With RPBE + defect scattering theory, we obtain for NiSi₂ (space group Fm-3m) (remark: not checked against measurements; this defect holds the excess only below a site fraction of about 1e-04 at 400 °C; the real crystal may never be dilute in its defects) a dilute-limit residual resistivity increase per at.% of excess Ni, off-stoichiometry accommodated by vacancies on the Si sublattice of 35.1 μΩ cm. With transition-state theory on rev-vdW-DF2//r²SCAN+rVV10, we obtain for the reaction MoO2Cl2 → MoO2Cl* + Cl* at a full inhibitor layer of aniline (bound by aniline → C6H6N* + H*; 4.5 per nm²) on bare C54 TiSi₂(001) surface (1.57 nm² cell, gas at 10 Pa) (remark: not checked against measurements; from a constrained structure, not a true saddle; other bonds change too; the product can fall back, so it assumes a further step that takes 1 s; the slab has a lower form; the top may be a constrained point on the way into the layer; with estimated vibrations) a log10 of the net rate per site in s⁻¹ at 250 °C, ignoring competing reactions of -8.1, a log10 of the net rate per site in s⁻¹ at 400 °C, ignoring competing reactions of -9.3 and a log10 of the net rate per site in s⁻¹ at 550 °C, ignoring competing reactions of -10.1. Calculations on an O atom (bonded to 3 Ga; to 3 Ga and 1 Zn without the defect; 3.92 Å from the defect) at interstitial H (charge -1; as a hydroxyl; nearest metals Ga at 2.4 Å, Ga at 2.5 Å, In at 2.6 Å, Ga at 2.7 Å and In at 2.9 Å) in amorphous InGaZnO_x (In/Ga/Zn molar ratio 1/4/1) with LAK on r²SCAN geometries (remark: such values missed their lab check; a learned potential made the glass; metals trap two of the electrons, and in HSE06 such forms are almost never as stable as charge +1; includes a lasting rearrangement of the glass) yield a C_Q (e²qQ/h) of ¹⁷O of 3.84 MHz. With r²SCAN, we obtain for an O atom (neighbours Ga at 1.84 Å (which has 5 O), Ga at 1.88 Å (5 O), Ga at 1.95 Å (4 O); 2.47 Å from the defect) at an O vacancy holding one H (charge -1; as H on metal; the missing O was bonded to 3 Ga; nearest metals Ga at 2.1 Å, Ga at 2.2 Å, Ga at 2.3 Å, Ga at 3.1 Å and Ga at 3.7 Å) in amorphous In-Ga oxide (In:Ga = 1:5) (remark: such values missed their lab check; a learned potential made the glass; metals trap two of the electrons, and in HSE06 such forms are almost never as stable as charge +1; includes a lasting rearrangement of the glass) a C_Q (e²qQ/h) of ¹⁷O of 6.03 MHz and a η (EFG) of 0.14. Calculations on (benzene)(1,3-cyclohexadiene)ruthenium adsorbed on amorphous SiO₂ surface with an OH density of 4.1 nm⁻² (1.45 nm² cell, gas at 10 Pa) with transition-state theory on HSE06-D3(BJ)//r²SCAN+rVV10 (remark: not checked against measurements; one patch of a glass that a learned potential made; the slab has a lower form) yield a log10 θ_mol,eq (fractional, non-reactive) at 250 °C of -3.5. Calculations on a Zn atom (bonded to 4 O at 1.91 to 2.03 Å) in low-density amorphous InGaZnO₄ (5.24 g/cm³) (defect-free, quenched sample 5) with r²SCAN with semicore states (remark: such values missed their lab check; a learned potential made the glass) yield a ⁶⁷Zn NQCC (C_Q) of 35.6 MHz. Calculations on gaseous As(SH)3 (name: tris(sulfanyl)arsine) with ωB97X-D3(BJ) yield a Hirshfeld charge on As of 0.19 e and a stockholder (Hirshfeld) charge on each SH fragment of -0.07 e. Calculations on the aqueous conversion of [Co(C2H4O7P2)(H2O)3]⁻ (octahedral, quintet, ligand bound by 1 alcohol O and 2 phosphoryl O, protonated at phosphoryl O) to [Co(C2H4O7P2)(H2O)4]⁻ (octahedral, singlet, ligand bound by 2 phosphoryl O, protonated at alcohol O) (balanced by liquid water; ligand, in any protonation state: 1-hydroxyethane-1,1-diphosphonate) with ωB97M-V/SMD//B3LYP-D4 with no outer waters (remark: not checked against measurements; a ligand is largely a radical, so the oxidation state is only formal) yield a ΔG⦵ at 25 °C of 39.5 kJ mol⁻¹. With rev-vdW-DF2, we obtain for dissociation of adsorbed CH₂CC into CHCC* and H* on Si-terminated Mo₅Si₃(110) (remark: this method missed its lab check) an E_a from the adsorbed reactant of 1.09 eV. With rev-vdW-DF2, we obtain for the reaction Ti(N(CH3)2)3(Cp)* + H* → Ti(N(CH3)2)3* + CpH* on Al-terminated γ-TiAl(110) (remark: this method puts whole depositions too far uphill) a reaction energy for separately adsorbed reactants and products of -0.38 eV. With RPBE//rev-vdW-DF2, we obtain for SiCH₂CHCH₂ on the mixed cobalt/silicon-terminated CoSi (100) surface (remark: the same calculation in rev-vdW-DF2 missed its lab check) a formation energy referenced to gas-phase CH₄, SiH₄ and H₂ of 2.80 eV. Calculations on the formation of the C₂HF⁺/H⁻ ion pair in electron collisions with free CH₂=CF molecules (parent molecule: 1-fluorovinyl radical) with ωB97M-V//ωB97X-D3(BJ) (remark: not checked against measurements) yield a thermodynamic threshold (T = 0 K) of 12.38 eV. Calculations on the gas-phase abstraction Pt(CH3)2(cod) + CH3 → Pt(CH2)(CH3)(cod) + CH4 (cod: 1,5-cyclooctadiene) with transition-state theory with Eckart tunneling on r²SCAN-D4//ωB97X-D3(BJ) (remark: not checked against measurements) yield a log10 of the high-pressure-limit rate constant (cm³ molecule⁻¹ s⁻¹) at 100 °C of -16.4, a log10 of the high-pressure-limit rate constant (cm³ molecule⁻¹ s⁻¹) at 200 °C of -15.8, a log10 of the high-pressure-limit rate constant (cm³ molecule⁻¹ s⁻¹) at 300 °C of -15.4 and a log10 of the high-pressure-limit rate constant (cm³ molecule⁻¹ s⁻¹) at 400 °C of -15.0. Calculations on the gas-phase reaction SbH3 + NH3 → SbH2(NH2) + H2 with ωB97M-V//PBE0-D3(BJ) (remark: not checked against measurements) yield a ΔH(298 K) of reaction of 37.9 kJ mol⁻¹, a Gibbs free energy of reaction at 298 K and 1 bar of 41 kJ mol⁻¹, a Gibbs free energy of reaction at 500 K and 1 bar of 42 kJ mol⁻¹ and a Gibbs free energy of reaction at 700 K and 1 bar of 42 kJ mol⁻¹. Calculations on [MoF₆]²⁻(aq) (octahedral, triplet) with ωB97M-V/SMD//B3LYP-D4 with 12 explicit outer waters yield a sum of IAO charges on the outer-shell water molecules of -0.31 e. With ωB97M-V//ωB97X-D3(BJ), we obtain for the gas-phase ion-pair formation e⁻ + SnMe3(SMe) → SnMe2(SMe)⁺ + CH3⁻ + e⁻ (remark: not checked against measurements) a thermodynamic threshold (T = 0 K) of 9.17 eV. Calculations on Se-site-doped 2H-MoSe₂ (P63/mmc) with an atomic ratio N/(Se + N) of 1.56% (5.0×10²⁰ cm⁻³) (bulk layered crystal, periodic array of neutral dopants, at the undoped r2SCAN+rVV10 lattice) with r²SCAN+rVV10 (remark: not checked against measurements) yield a ⟨Δa/a⟩ expected on full cell relaxation of -0.145 %, a lattice strain parallel to c on releasing the cell constraint of -0.103 %, a lattice strain perpendicular to the c axis upon cell relaxation of -0.165 %, a linear lattice dilation per unit dopant density of -2.87 Å3 and a calculated shift in band-gap energy when only the dopants' lattice strain is included of -0.002 eV. With PBEsol, we obtain for layered hexagonal AlN doped with 33.3 cat% In, held flat (clamped to the wurtzite phase's (0001) plane at +2% biaxial strain, one quasi-random Al32In16N48 cell) (remark: the same calculation in HSE06 missed its lab check) a calculated band gap (counting any defect levels) of 1.60 eV. With LDA on r²SCAN+rVV10 geometries, we obtain for Y substituting for Hf at a (011)-oriented head-to-tail 90° domain wall in ferroelectric orthorhombic Hf₀.₅Zr₀.₅O₂ (Pca21) (a twin that exchanges b and c, by the operation (a,c,b), cations ordered in planes that alternate along a, charge -1, defect at (0, 0, 0) of the non-polar parent's cell, one defect per 75 Å² of wall) (remark: not checked against measurements; the periodic cell distorts the wall's potential step; uncorrected for its images' field, which can attract the wall) an energy difference between the two domains (absolute value) of 0.001 eV. Calculations on the reaction MoF* → Mo* + F* on Mo(321) precovered with 5.4 F per nm² (1.11 nm² cell) with r²SCAN+rVV10//rev-vdW-DF2 (remark: the same calculation in rev-vdW-DF2 missed its lab check on clean surfaces' barriers; the layer rearranges into a higher form than its reference, and a lower one may exist) yield an E_a from the adsorbed reactant of 0.60 eV. With r²SCAN+rVV10//rev-vdW-DF2, we obtain for the loss of one H atom from adsorbed CH₃CH(CH₃)NC(CH₃)NC(CH₂)CH₃ to the Al/Ni-terminated NiAl(110) surface, leaving CH₃CH(CH₃)NC(CH₃)NC(CH)CH₃* and H* (remark: the same calculation in rev-vdW-DF2 missed its lab check) an E_a from the adsorbed reactant of 0.76 eV. Calculations on the surface reaction cyclo[CH₂CH₂CH₂CHCH](ads) → cyclo[CH₂CH₂CHCHCH](ads) + H(ads) on tetragonal MoSi₂(112) (Si termination) with harmonic transition-state theory on r²SCAN+rVV10//rev-vdW-DF2 (remark: the same calculation in rev-vdW-DF2 missed its lab check on barriers) yield a log10 of the forward rate coefficient in s⁻¹ at 200 °C of 4.8, a log10 of the forward rate coefficient in s⁻¹ at 300 °C of 6.3, a log10 of the forward rate coefficient in s⁻¹ at 400 °C of 7.5 and a log10 of the reactive sticking coefficient at 300 °C of 0.0. Calculations on an O atom (neighbours Zn at 1.91 Å (which has 4 O), Zn at 1.92 Å (3 O), Zn at 1.98 Å (4 O), Zn at 2.03 Å (4 O); 2.33 Å from the defect) with the most spin in its sphere at an O vacancy holding two H (charge +1; as two H on metals; the missing O was bonded to 1 In and 3 Zn; nearest metals In at 1.9 Å, Zn at 2.1 Å, Zn at 2.2 Å, Zn at 2.4 Å and In at 3.3 Å) in amorphous indium-zinc oxide (1:3 In:Zn) with HSE06 on r²SCAN geometries (remark: a learned potential made the glass; the structure isn't a minimum in HSE06; this form is never the stable one in HSE06) yield a ¹⁷O isotropic hyperfine coupling constant of -28.0 MHz, a ¹⁷O hyperfine coupling A_xx (smallest-magnitude principal value) of 18.0 MHz, an intermediate-magnitude principal component of the oxygen-17 hyperfine interaction of 18.0 MHz and a ¹⁷O hyperfine coupling A_zz (largest-magnitude principal value) of -119 MHz. With RPBE on r²SCAN+rVV10 geometries, we obtain for 1T-HfS₂ monolayer, free-standing, with adjacent upper-face and lower-face S vacancies at minimum separation and one Cr atom (remark: not checked against measurements) a penetration barrier through the sheet from the landing site of 1.76 eV. Calculations on gaseous MoO2H2 (name: dihydridodioxomolybdenum) with r²SCAN-D4//ωB97X-D3(BJ) (remark: not checked against measurements) yield a vertical ionization energy of 11.78 eV, an AIE (cation rearranges) of 8.70 eV, an EA_v of 1.66 eV, an AEA of 2.24 eV and an E(neutral) − E(anion) at the anion's equilibrium geometry of 2.68 eV. With r²SCAN+rVV10, we obtain for Ti adatom on freestanding 1T-PtSe₂ (monolayer) with an isolated Pt vacancy (remark: not checked against measurements; may not be converged; the atom pulls one of the sheet's from its place; from below, a trap on the path costs more to leave) a top-to-bottom penetration barrier (E_b) from the as-landed adsorbed state of 5.37 eV and an energy barrier for penetration through the sheet from below, measured from the landing site of 0.33 eV. Calculations on a 4-layer stack of InSe in AbbA CaaC BccB CbbC stacking (sites lettered from the bottom, anions in capitals) with rev-vdW-DF2 with spin-orbit coupling (remark: not checked against measurements) yield a contribution of layer 1 from the bottom to the conduction band minimum of 26 %, a contribution of layer 2 from the bottom to the conduction band minimum of 28 %, a contribution of layer 3 from the bottom to the conduction band minimum of 26 % and a contribution of layer 4 from the bottom to the conduction band minimum of 21 %. With r²SCAN+rVV10, we obtain for one Mo atom on free-standing monolayer GaS with one S vacancy in the upper face (at the transition state for passing through) a height relative to the layer mid-plane (negative below) of -3.58 Å, a Q_B(Mo) of 0.95 e, a site-projected moment of Mo (Hirshfeld scheme) of 3.60 μ_B, a total magnetic moment of 4 μ_B, a minimum Mo–S distance of 2.33 Å and a minimum Mo–Ga distance of 2.89 Å. Calculations on the elementary step Nb(CH₃)₃Cl₂* + SiI₃* → Nb(CH₃)₃Cl* + SiClI₃* on Si-terminated NbSi₂(10-12) with RPBE//rev-vdW-DF2 (remark: this method puts whole depositions too far uphill) yield a reaction energy for separately adsorbed reactants and products of 0.20 eV. With r²SCAN-D4//ωB97X-D3(BJ), we obtain for gaseous InMe2(CH2tBu) (name: dimethyl(neopentyl)indium) (remark: not checked against measurements) a vertical ionization energy of 8.14 eV, an adiabatic ionization energy of 7.27 eV, an AEA of 0.41 eV and an E(neutral) − E(anion) at the anion's equilibrium geometry of 1.09 eV. Calculations on the etch step (*Si)2(*SiI)SiI + I(g) → (*Si)2SiI2 + *SiI• (I• breaking the Si-Si dimer bond) on I-terminated Si(100)-(2×1), one I per dimer atom (1.18 nm² cell) with RPBE//r²SCAN+rVV10 (remark: r2SCAN+rVV10 missed its lab check on barriers; a higher saddle may lie on the way; a ligand bridges two atoms, which the equation doesn't show; includes the strain of a crowded layer; its electronic state is in doubt; semilocal DFT tends to lower or remove radicals' barriers; the saddle may be that of another motion) yield a transition-state energy relative to the final state, E_TS − E_FS of 0.07 eV. Calculations on the gas-phase reaction [BiI3]2 → 2 BiI3 with a collision-limit estimate on CCSD(T)//PBE0-D3(BJ) (remark: not checked against measurements; at the collision or kT/h limit) yield a log10 of an upper bound on the high-pressure rate constant in s⁻¹ at 200 °C of 13.0.